DFT results

Task: estimate the r²SCAN result for SrLa7Ni4Se8S8 in Cm.
Answer: calculated Eg 0.0 eV

Task: estimate the GGA-PBEsol result for ScTi2Ru3 intermetallic in P4/mmm.
Answer: calculated Eg 0.0 eV

Q: What does HSE give for Sm2O2(O2) in P-3m1 (remark: 4f levels left out)?
A: The calculated Eg is 4.5 eV.

Task: estimate the HSE result for AuGe2 (gold germanide) in Pbca.
Answer: calculated Eg 0.0 eV